Task: estimate the r2SCAN+rVV10 result for a surface Ru atom (bonded to 6 Al and 4 Ru, and to 2 Cl of the adsorbate; 0.1 Å above the adsorbate-free surface's top heavy atom) beside reacted PCl3 (split into P (on Al and Ru) and 3 × Cl (on Al and Ru)) on bare RuAl(110) (coverage 1.00 per nm²) (remark: other products may be lower).
Answer: shortest Ru-Al bond distance 2.56 Å, maximum bond distance r_max(Ru–Al) 2.67 Å, smallest bonded Ru–Ru distance 2.94 Å, largest bond length d(Ru–Ru) 3.11 Å, shortest Ru–Cl bond length to the adsorbate 2.49 Å and Ru-Cl bond length to adsorbate (max) 2.77 Å